{"formula": "HfO2", "sg": "Pbcn", "experiment": "HfO2 (phase not stated): formation enthalpy -273.6 kcal/mol, or -3.955 eV/atom (298.15 K, combustion calorimetry)", "xc": "PBEsol", "formation energy per atom [eV/atom]": -3.53}
{"formula": "Rh3P3I5F", "sg": "#157", "xc": "r2SCAN+D3(BJ)-ATM+SOC", "formation energy per atom [eV/atom]": -0.66}
{"formula": "W4Mo", "sg": "#12", "xc": "PET-OMAD-S (machine-learned potential)", "formation energy per atom [eV/atom]": 0.00}
{"formula": "MoVSe4", "sg": "#187", "xc": "r2SCAN+rVV10", "formation energy per atom [eV/atom]": -0.80}
{"formula": "Ti4AuAg", "sg": "#65", "xc": "SevenNet-0 (machine-learned potential)", "formation energy per atom [eV/atom]": -0.28}
{"formula": "HfV2Ga4", "sg": "#139", "xc": "r2SCAN+SOC", "formation energy per atom [eV/atom]": -0.42}
{"formula": "LiCuSe", "sg": "#187", "xc": "PBEsol", "formation energy per atom [eV/atom]": -0.56}
{"formula": "theta-Al2Cu", "sg": "#140", "experiment": "formation enthalpy -40.2 kJ/mol (θ)", "xc": "LDA", "formation energy per atom [eV/atom]": -0.19}
{"formula": "ZrZn2Ge", "sg": "I4/mmm", "xc": "MS-PBEl", "formation energy per atom [eV/atom]": -0.35}
{"formula": "HfZrRu2Sb2", "sg": "P-4m2", "xc": "HSE06", "formation energy per atom [eV/atom]": -0.71}
{"formula": "Ca3Mg", "sg": "#187", "xc": "MACE-MPA-0 (machine-learned potential)", "formation energy per atom [eV/atom]": 0.04}
{"formula": "Y2Pt3PdGa2", "sg": "#156", "xc": "TM", "remark": "doubtful: it includes the strain energy of another functional's geometry", "formation energy per atom [eV/atom]": -0.97}